First-principles data

Calculations on Ru6Al5P (Immm, No. 71) with PBEsol yield a frequency of the lowest Γ-point optical mode (negative values denote imaginary frequencies) of 120.3 cm^-1.

Calculations on PtAg3 (C2/m, No. 12) with PET-MAD-S 1.6 (machine-learned potential) yield a frequency of the lowest Γ-point optical mode (negative values denote imaginary frequencies) of 65.62 cm^-1.

Calculations on SrPdAl3 (I4mm, No. 107) with MACE-MPA-0 (machine-learned potential) yield a frequency of the lowest Γ-point optical mode (negative values denote imaginary frequencies) of 101.4 cm^-1.

Calculations on AuIn4Sb (R-3m, No. 166) with PET-MAD-S 1.6 (machine-learned potential) yield a frequency of the lowest Γ-point optical mode (negative values denote imaginary frequencies) of 16.32 cm^-1.

With PET-OMat-S (machine-learned potential), we obtain for BaTlAs (P3m1, No. 156) a frequency of the lowest Γ-point optical mode (negative values denote imaginary frequencies) of 75.39 cm^-1.

Calculations on Co3Pd (P6_3/mmc, No. 194) with MACE-MPA-0 (machine-learned potential) yield a frequency of the lowest Γ-point optical mode (negative values denote imaginary frequencies) of 90.88 cm^-1.

Calculations on WNiAl (Cmmm, No. 65) with PBEsol yield a frequency of the lowest Γ-point optical mode (negative values denote imaginary frequencies) of 127.0 cm^-1.

Calculations on Cu4As (I4/m, No. 87) with PET-MAD-S 1.6 (machine-learned potential) yield a frequency of the lowest Γ-point optical mode (negative values denote imaginary frequencies) of 115.1 cm^-1.

With PBEsol, we obtain for TaW2MoP4 (P-6m2, No. 187) a frequency of the lowest Γ-point optical mode (negative values denote imaginary frequencies) of 98.38 cm^-1.

Calculations on Ag3GeS4 (Pmn2_1, No. 31) with PBEsol yield a frequency of the lowest Γ-point optical mode (negative values denote imaginary frequencies) of 38.13 cm^-1.

With PBEsol, we obtain for Cu6Zn (R-3, No. 148) a frequency of the lowest Γ-point optical mode (negative values denote imaginary frequencies) of 140.5 cm^-1.

Calculations on Zr6CuAs2 (P-62m, No. 189) with PET-OMAD-S (machine-learned potential) yield a frequency of the lowest Γ-point optical mode (negative values denote imaginary frequencies) of 110.3 cm^-1.

Calculations on RbLiCd3O4 (Cm) with MACE-MPA-0+D3(BJ) (machine-learned potential) yield a frequency of the lowest Γ-point optical mode (negative values denote imaginary frequencies) of 58.65 cm^-1.

With MACE-MPA-0+D3(BJ) (machine-learned potential), we obtain for ordered Cd0.75Zn0.25S0.5Te0.5 (P3m1, No. 156) a frequency of the lowest Γ-point optical mode (negative values denote imaginary frequencies) of 21.66 cm^-1.

Calculations on Ti2Cr (I4/mmm) with PET-OMat-S (machine-learned potential) yield a frequency of the lowest Γ-point optical mode (negative values denote imaginary frequencies) of 168.1 cm^-1.

Calculations on Mn3Co2 (C2/c, No. 15) with PBEsol yield a frequency of the lowest Γ-point optical mode (negative values denote imaginary frequencies) of 142.5 cm^-1.

Calculations on FeIrPt6 (I4/mmm) with r²SCAN yield a frequency of the lowest Γ-point optical mode (negative values denote imaginary frequencies) of 79.35 cm^-1.

With MACE-MPA-0 (machine-learned potential), we obtain for V2Pt3 (I4/mmm) a frequency of the lowest Γ-point optical mode (negative values denote imaginary frequencies) of 55.63 cm^-1.

With PET-MAD-S 1.6 (machine-learned potential), we obtain for WMo6 (I4/mmm, No. 139) a frequency of the lowest Γ-point optical mode (negative values denote imaginary frequencies) of 80.55 cm^-1.

Calculations on PtTa2S4Se2 (C2/m) with rVV10 yield a frequency of the lowest Γ-point optical mode (negative values denote imaginary frequencies) of 53.93 cm^-1.

Calculations on CaCoTeO5 (C2/c, No. 15) with PET-OMat-S (machine-learned potential) yield a frequency of the lowest Γ-point optical mode (negative values denote imaginary frequencies) of 47.67 cm^-1.

Calculations on La2CuZnSi2 (P-6m2, No. 187) with PBEsol yield a frequency of the lowest Γ-point optical mode (negative values denote imaginary frequencies) of 91.63 cm^-1.

With PBEsol, we obtain for YAu4Sn (P4/mmm) a frequency of the lowest Γ-point optical mode (negative values denote imaginary frequencies) of 44.05 cm^-1.

With PBEsol, we obtain for Hf4RhPd (Cmmm, No. 65) a frequency of the lowest Γ-point optical mode (negative values denote imaginary frequencies) of 80.92 cm^-1.

With SevenNet-l3i5 (machine-learned potential), we obtain for Ti5Co (P6_3/mmc, No. 194) a frequency of the lowest Γ-point optical mode (negative values denote imaginary frequencies) of 47.15 cm^-1.

With PBEsol, we obtain for BaInAs (Pnma, No. 62) a frequency of the lowest Γ-point optical mode (negative values denote imaginary frequencies) of 39.14 cm^-1.

With PET-OMAD-S (machine-learned potential), we obtain for CsCdAs (P4/nmm, No. 129) a frequency of the lowest Γ-point optical mode (negative values denote imaginary frequencies) of 53.84 cm^-1.

Calculations on Co2Ag3Al3 (Cm, No. 8) with PET-OMat-S (machine-learned potential) yield a frequency of the lowest Γ-point optical mode (negative values denote imaginary frequencies) of 29.37 cm^-1.

With SevenNet-l3i5 (machine-learned potential), we obtain for HfTi5In6 (Immm) a frequency of the lowest Γ-point optical mode (negative values denote imaginary frequencies) of 67.65 cm^-1.

With PET-MAD-S 1.6 (machine-learned potential), we obtain for CsLiZrF6 (P312, No. 149) a frequency of the lowest Γ-point optical mode (negative values denote imaginary frequencies) of 51.72 cm^-1.

With PBEsol, we obtain for Pt2CuZn (R-3m, No. 166) a frequency of the lowest Γ-point optical mode (negative values denote imaginary frequencies) of 54.90 cm^-1.

Calculations on SrAg2GaSi (I4mm, No. 107) with PET-OMat-S (machine-learned potential) yield a frequency of the lowest Γ-point optical mode (negative values denote imaginary frequencies) of 67.45 cm^-1.